Computed values

- tetragonal Ni2CuIn (No. 139): r2SCAN lattice parameter along the a axis 3.874 Å, unit-cell parameter c 6.879 Å, ρ_calc 9.515 g/cm^3, average nearest-neighbor distance 2.590 Å, closest interatomic contact involving nickel 2.590 Å
- rhombohedral Pb4SnS4Se (No. 166): r2SCAN lattice parameter along the a axis 4.231 Å, unit-cell parameter c 51.82 Å, ρ_calc 7.162 g/cm^3, average nearest-neighbor distance 2.978 Å, shortest center-to-vertex distance in the Se coordination polyhedron 3.063 Å, longest Se–X distance (X = first-shell neighbor) 3.063 Å
- orthorhombic Ga2AlNP2 (No. 44), -2% biaxial strain in the (001) plane: r2SCAN lattice parameter along the a axis 3.541 Å, lattice parameter b 3.598 Å, unit-cell parameter c 15.40 Å, ρ_calc 4.104 g/cm^3, average nearest-neighbor distance 2.148 Å, shortest center-to-vertex distance in the N coordination polyhedron 1.979 Å
- hexagonal ordered Sn0.5Ge0.5 (No. 187): r2SCAN lattice parameter along the a axis 4.324 Å, unit-cell parameter c 14.22 Å, ρ_calc 5.519 g/cm^3, average nearest-neighbor distance 2.608 Å
- orthorhombic TiNbWAl (No. 35): r2SCAN lattice parameter along the a axis 4.633 Å, lattice parameter b 4.634 Å, unit-cell parameter c 6.134 Å, ρ_calc 8.866 g/cm^3, average nearest-neighbor distance 2.756 Å, mean nearest-neighbour (NN) distance of niobium for a coordination number of 14 2.970 Å
- rhombohedral IrPt3Rh4 (No. 166): r2SCAN lattice parameter along the a axis 5.460 Å, unit-cell parameter c 13.36 Å, ρ_calc 17.18 g/cm^3, average nearest-neighbor distance 2.727 Å, shortest center-to-vertex distance in the Rh coordination polyhedron 2.727 Å, longest Rh–X distance (X = first-shell neighbor) 2.730 Å
- monoclinic ordered InSb0.75P0.25 (No. 8), +1% uniaxial strain along [001]: r2SCAN lattice parameter along the a axis 16.78 Å, lattice parameter b 4.501 Å, unit-cell parameter c 7.879 Å, ρ_calc 5.405 g/cm^3, average nearest-neighbor distance 2.710 Å, shortest center-to-vertex distance in the Sb coordination polyhedron 2.787 Å
- monoclinic GaAl3N2P2 (No. 6), +4.5% uniaxial strain along [001]: r2SCAN lattice parameter along the a axis 5.610 Å, lattice parameter b 3.429 Å, unit-cell parameter c 6.329 Å, ρ_calc 3.282 g/cm^3, average nearest-neighbor distance 2.044 Å, shortest center-to-vertex distance in the P coordination polyhedron 2.294 Å
- Ta3Au (Cmmm): r2SCAN lattice parameter along the a axis 3.498 Å, lattice parameter b 4.432 Å, unit-cell parameter c 9.156 Å, ρ_calc 17.31 g/cm^3, average nearest-neighbor distance 2.823 Å
- tetragonal MnFeAl2 (No. 123): PBEsol lattice parameter along the a axis 2.852 Å, unit-cell parameter c 5.909 Å, ρ_calc 5.691 g/cm^3, average nearest-neighbor distance 2.469 Å, shortest center-to-vertex distance in the Al coordination polyhedron 2.437 Å, longest Al–X distance (X = first-shell neighbor) 2.852 Å
- MoRu3Al2 (P4/mmm): r2SCAN lattice parameter along the a axis 3.003 Å, unit-cell parameter c 9.151 Å, ρ_calc 9.121 g/cm^3, average nearest-neighbor distance 2.600 Å
- tetragonal Cu2ZnSnSe4 (No. 121), -0.8% uniaxial strain along [110]: PBEsol lattice parameter along the a axis 5.639 Å, unit-cell parameter c 11.37 Å, ρ_calc 5.763 g/cm^3, average nearest-neighbor distance 2.415 Å, shortest center-to-vertex distance in the Sn coordination polyhedron 2.589 Å, longest Sn–X distance (X = first-shell neighbor) 2.593 Å; vs lab value: unstrained Cu2ZnSnSe4 (stannite, I-42m): a = 5.681, c = 11.34 Å (300 K), density 5.67 g/cm³ (298 K)